Calculated properties

Formula; Space group; Theory; Calculated minimum direct band gap [eV]
CuAl2PSe2; #119; HSE06; 2.096